First-principles data

crystal & symmetry & case & theory & remark & result \\
\hline
vacancy of As in free-standing monolayer arsenene (buckled honeycomb) & - & - & r2SCAN+rVV10 & such values missed their lab check & (-1/0) level relative to the valence band maximum 1.53 eV; (-1/0) level's depth below the conduction band minimum 0.39 eV; ε(0/-1) vs. vacuum -4.14 eV \\
aqueous conversion of [TiF2(OH)3(H2O)]⁻ (distorted octahedral, singlet) to [TiOF2(OH)]⁻ (tetrahedral, singlet) & - & any H2O consumed or released counted as liquid water & r2SCAN-D4/SMD//B3LYP-D4 with no outer waters & not checked against measurements & standard ΔG at 25 °C -6.9 kJ/mol \\
gaseous Co(SiF3)(CO)4 & - & from the crystal with space group Cmce, 4 formula units per primitive cell & rev-vdW-DF2 & - & total dipole moment μ$_{tot}$ 2.62 D; lowest vibrational frequency in the harmonic approximation 37 cm^-1; average Co–C bond length 1.787 Å; average Co–Si bond length 2.250 Å \\
a 5-atom Cu cluster on monolayer WS2 & - & lowest heaped or upright form & r2SCAN+rVV10 & - & smallest Cu-Cu separation within the cluster 2.31 Å; nearest-neighbor distance to a surface S atom 2.15 Å; total Bader charge of the cluster 0.42 e; net spin magnetisation of the cluster by Hirshfeld partitioning 0.7 μ_B; binding energy of the cluster to the surface, relative to the free cluster in the same frozen geometry (positive if bound) 3.04 eV \\
ferroelectric orthorhombic hafnium(IV) oxide & - & point defect As$_{\mathrm{i}}$ & HSE06 hybrid DFT & a lower state may be missing; the guest may have taken a host atom's site; the host's gap may be too narrow; this method missed its lab check & (-3/-1) level relative to the valence band maximum 4.03 eV; (-3/-1) level's depth below the conduction band minimum 2.04 eV \\
loss of a neutral Hf atom from gaseous HfS⁺ to give S⁺ & - & - & ωB97M-V//ωB97X-D3(BJ) & not checked against measurements; includes a large, rough spin-orbit shift; an atom's spin-orbit lowering may be too small & energy of dissociation at 0 K 8.53 eV \\
adsorbate-free Mo (110) facet & - & C atom (bonded to H and 2 C; one of 2 alike) of intact adsorbed RuCp2, at a coverage of 0.89/nm² & RPBE ΔSCF on r2SCAN+rVV10 geometries & its lab check passed, but had no case like this; partly dissociated, with a bond stretched by over 18% & E$_{B}$(C 1s) (E$_{F}$ = 0, calibrated to one experimental line) 283.89 eV \\
reaction 1/2 [Ta(CH3O)5]2(g) + 8 AlH3(N(CH3)3)(g) → Al3Ta(s) + 5 AlH2(CH3O)(g) + 8 N(CH3)3(g) + 7 H2(g) & - & - & rev-vdW-DF2 & this method missed its lab check, putting depositions too far uphill & electronic energy change of the reaction, ΔE 3.86 eV; reaction free energy at 200 °C with each gas at 1 bar -4.46 eV; reaction free energy at 300 °C with each gas at 1 bar -6.04 eV; reaction free energy at 400 °C with each gas at 1 bar -7.62 eV \\
SiHN(CH3)2 adsorbed on Si-terminated tetragonal WSi2(112) & - & - & optB88-vdW//rev-vdW-DF2 & the same calculation in rev-vdW-DF2 missed its lab check; the surface itself rearranges & ΔE$_{form}$ (ref. CH$_{4}$(g), NH$_{3}$(g), SiH$_{4}$(g), H$_{2}$(g)) 0.40 eV \\
isolated F⁰–Hg⁰ atom pair & - & lowest-energy electronic solution found, vs. two non-interacting atoms & scalar-relativistic Hartree-Fock & not checked against measurements & E$_{int}$ at R = 2 Å -0.364 eV \\
Ta (elemental tantalum) & Im-3m, cubic & vacancy-mediated Si diffusion, substitutional on the Ta site, paired with V_Ta & PBEsol on r2SCAN geometries & the same calculation in r2SCAN missed its lab check on differences between solutes & Q with thermal equilibrium vacancies 3.61 eV; extrinsic diffusion activation energy (fixed vacancy concentration) 0.34 eV \\
a-SiO$_{2}$ with a surface OH coverage of 4.1 per nm² & - & tricarbonyl(trimethylenemethane)ruthenium adsorbed on a full inhibitor layer of trimethoxy(phenyl)silane (bound by SiPh(OMe)3 + H* → SiC8H11O2* + CH4O; 2.1 per nm²), less one molecule per cell,, 1.45 nm² supercell & transition-state theory on r2SCAN+rVV10 & not checked against measurements; one patch of a glass that a learned potential made; the reference layer relaxed to a lower form; the slab has a lower form; with estimated vibrations & Arrhenius desorption activation energy of the intact molecule at 250 °C 0.67 eV; lg(A/s⁻¹) for desorption of the undissociated molecule, T = 250 °C 17.6; 150 °C rate constant for desorption as the intact molecule, as log10(k/s⁻¹) 9.6; 250 °C rate constant for desorption as the intact molecule, as log10(k/s⁻¹) 11.1; 350 °C rate constant for desorption as the intact molecule, as log10(k/s⁻¹) 12.1 \\
TiB2 & P6/mmm & Ag migration by the vacancy mechanism, on Ti's site, paired with a vacancy of Ti & RPBE on r2SCAN geometries & not checked against measurements; activation energies built on it missed their lab check & E$_{m}$ in the (001) plane 4.98 eV; upper-bound activation energy for migration in three dimensions 8.38 eV; highest saddle-point energy for solute jumps, relative to the most stable solute–vacancy pair 1.10 eV \\
wurtzite beryllium monoxide & - & point defect Zn$_{\mathrm{i}}$, Δμ$_{i}$ = 0 for all elements, relative to the elemental phases & r2SCAN with HSE06 band edges & a lower state may be missing; the guest may have taken a host atom's site; not checked against measurements & formation energy with the Fermi level at midgap 8.59 eV; stable charge state q at midgap E$_{F}$ 2 e \\
wurtzite AlN with 33.3% Sc on the cation sublattice & - & zero stress, single Al$_{32}$Sc$_{16}$N$_{48}$ SQS, homogeneous polarization switching via the nonpolar h-BN-like phase & DFT-LDA & - & c-axis spontaneous polarization, half the polarization change on switching 108.6 μC cm⁻² \\
AlN(10-10) fully covered with Al–NH$_{2}$ and N–H groups (one adsorbate per top-layer Al or N) & - & band of the symmetric N-H stretch of NH2 bonded to Al and Hf (one mode per cell) at the reacting site after the step N-H* + HfCl4 → N-HfCl3* + HCl, cell area 0.9 nm² & DFT (PBEsol) & the product may have lower forms & avg. bond length (stretching bonds) 1.031 Å \\
HfReSi & P-62m & r2SCAN structure & HSE06 hybrid DFT & - & specific Sharvin conductance, (0001) plane 0.290 ×10¹⁵ S/m²; specific Sharvin conductance, (10-10) plane 0.143 ×10¹⁵ S/m²; specific Sharvin conductance, (11-20) plane 0.149 ×10¹⁵ S/m²; specific Sharvin conductance, (10-11) plane 0.271 ×10¹⁵ S/m² \\
amorphous In-Ga-Zn oxide (In:Ga:Zn = 1:2:1) & - & Ga atom (bonded to 5 O at 1.89 to 2.03 Å), defect-free, quenched sample 2 & LAK on r2SCAN geometries & such values missed their lab check; a learned potential made the glass & NQCC C_Q for Ga-71 -18.6 MHz \\
the gas-phase reaction Ti(C5Me5)(OMe)3 + H2 → TiH(OMe)3 + C5Me5H & - & - & transition-state theory on PBE0-D3(BJ) & not checked against measurements & log10 of the rate per molecule in s⁻¹ at a co-reactant partial pressure of 100 Pa and 200 °C -20.4; log10 of the rate per molecule in s⁻¹ at a co-reactant partial pressure of 100 Pa and 300 °C -16.3; log10 of the rate per molecule in s⁻¹ at a co-reactant partial pressure of 100 Pa and 400 °C -13.4 \\
an intermediate of the gas-phase oxidative addition MoCp(CO)(NO) + CH4 → MoH(CH3)Cp(CO)(NO) & - & singlet, with both the old and the new bonds & r2SCAN-D4//ωB97X-D3(BJ) (ωB97X-V for some structures) & not checked against measurements & enthalpy relative to the separated reactants at 298 K -48.8 kJ/mol \\
interstitial H in a stack of monoclinic HfO2(010) between Mo(110) electrodes with 5.6 more O per nm² & - & 3.3 Å inside the electrode from interface 1, 9.4×10¹³ per cm² & LAK & one site in one model; only its sign was checked against measurements & ΔΦ$_{B}$,n (> 0 when the effective work function increases) -0.01 eV \\
gas-phase reaction SiH3(NMe2) + H2O → SiH3(OH) + HNMe2 & - & - & ωB97M-V//PBE0-D3(BJ) & not checked against measurements & reaction enthalpy ΔH$_{r}$ at T = 298 K -34.4 kJ/mol; Gibbs free energy of reaction at 298 K and 1 bar -39 kJ/mol; Gibbs free energy of reaction at 500 K and 1 bar -41 kJ/mol; Gibbs free energy of reaction at 700 K and 1 bar -44 kJ/mol \\
gaseous GaMe2F⁻ & - & doublet, anion of: fluorodimethylgallium & ωB97X-D3(BJ) & - & Ga–C interatomic distance (central atom to ligand) 2.030 Å; distance between the gallium and fluorine atoms 1.863 Å; C-Ga-C bond angle 114 degrees; θ_C-Ga-F 105 degrees \\
bare (010) surface of NiSi (space group Pnma, b < a and b < c) & - & surface Si atom (bonded to 4 Ni and Si, and to C and Co of the adsorbate; 0.1 Å above the adsorbate-free surface's top heavy atom) beside intact adsorbed CoCp(CO)2, at a coverage of 0.89/nm² & RPBE ΔSCF on r2SCAN+rVV10 geometries & its lab check passed, but had no case like this; the thin slab distorts; the surface is metastable, as it has a lower form; partly dissociated, with a bond stretched by over 18%; a bond of the surface opens & E$_{B}$(Si 2p3/2) (E$_{F}$ = 0, calibrated to one experimental line) 99.47 eV; E$_{B}$(Si 2p3/2) − E$_{B}$(substrate Si 2p3/2) -0.21 eV \\
SiCl$_{3}$N(C(CH$_{3}$)(NCH(CH$_{3}$)$_{2}$))(CH(CH$_{3}$)$_{2}$)* → SiCl$_{2}$N(C(CH$_{3}$)(NCH(CH$_{3}$)$_{2}$))(CH(CH$_{3}$)$_{2}$)* + Cl* on Si-terminated CoSi$_{2}$(111) & - & - & harmonic transition-state theory on RPBE//rev-vdW-DF2 & a lower, chelated state may have been missed; the reactant is unbound in this method, so this means little & log10 of the forward rate constant in s⁻¹ at 200 °C -3.6; log10 of the forward rate constant in s⁻¹ at 300 °C -0.8; log10 of the forward rate constant in s⁻¹ at 400 °C 1.2 \\
amorphous InGaZnO4 of low density (5.53 g/cm³) & - & O atom (neighbours Ga at 1.83 Å (which has 4 O), Zn at 1.96 Å (4 O), In at 2.06 Å (5 O)), defect-free, quenched sample 4, 1 eV broadening, energy scale calibrated to ZnO's measured peak & LAK with a full core hole on r2SCAN geometries & such values missed their lab check; a learned potential made the glass & rising-edge energy at 0.25 Mb in the O K-edge absorption spectrum 531.28 eV; O K-edge absorption centroid position in the 528–548 eV window 538.45 eV; E$_{peak}$ (O K-edge XAS, peak 1 of 2) 534.3 eV; energy position of oxygen K-edge XANES peak 2 of 2 540.5 eV \\
bare (110) face of tungsten & - & reaction [C2H3O2]* + Mo(C6H6)2 → [C2H3O2]Mo(C6H6)* + C6H6 at a full inhibitor layer of acetic acid (bound by AcOH → C2H3O2* + ½ H2; 7.4 per nm²), less one molecule per cell,, A = 1.48 nm², P = 10 Pa & transition-state theory on r2SCAN+rVV10 & not checked against measurements; a lower path may exist; a structure isn't fully relaxed; from a constrained structure, not a true saddle; the top may be a constrained point on the way into the layer; the true top may be higher; with estimated vibrations & log10 of the probability of reaction per gas-surface collision at 250 °C -28.2 \\
stack of α-In2Se3 (fourfold side down), α-In2Se3 (fourfold side down) and α-In2Se3 (fourfold side up) (bottom to top) in AbBcA CbBaC AcBbA stacking & - & stacking listed bottom to top, anions in uppercase & rev-vdW-DF2 with spin-orbit coupling & not checked against measurements; rough, as the gap is nearly or fully closed & projected weight of the lowest-energy conduction band state on layer 2 from the bottom 66 %; projected weight of the lowest-energy conduction band state on layer 3 from the bottom 30 % \\
rocksalt-structured MgO & - & (001) film at 0% biaxial strain, space group Fm-3m, pseudocubic axes a ≤ b & PBEsol on r2SCAN+rVV10 geometries & not checked against measurements & site-averaged aa component of the Mg Born effective charge tensor 1.96 e; average Born effective charge of Mg along the b axis 1.96 e; average c-axis Born charge of magnesium 1.96 e; site-averaged aa component of the O Born effective charge tensor -1.96 e; average Born effective charge of O along the b axis -1.96 e; average c-axis Born charge of oxygen -1.96 e \\
layered hexagonal AlN doped with 8.33 cat% Sc, held flat & - & in-plane lattice fixed to that of wurtzite (0001) at -1% biaxial strain, one Al$_{44}$Sc$_{4}$N$_{48}$ special quasirandom structure & HSE06 on r2SCAN+rVV10 geometries & not checked against measurements & E$_{VBM}$ − E$_{VBM}$(wurtzite film), aligned at the anions 1.67 eV; bottom of the conduction band relative to that in the wurtzite film after aligning at the anion sites -0.15 eV \\
reaction MoH2Cp2* + H* → MoHCp2* + H2* on Si-terminated Mo3Si(110) & - & - & rev-vdW-DF2 & this method missed its lab check & E$_{a}$ relative to separately adsorbed reactants 0.24 eV \\
SiO$_{2}$ on the Si$_{3}$N$_{4}$ substrate & - & N atom (bonded to 4 Si at 1.82 to 1.89 Å; 4.4 Å from the defect's centre; 1.7 Å into the amorphous Si3N4 from the interface) at an O vacancy (charge +2; 1.4 Å into the amorphous SiO2 from the interface) in a stack & HSE06 ΔSCF & atoms' shifts narrowly missed their lab check; one small model of the interface & N 1s chemical shift from the average binding energy in the bulk-like region of the amorphous Si$_{3}$N$_{4}$ in the absence of the defect 2.52 eV \\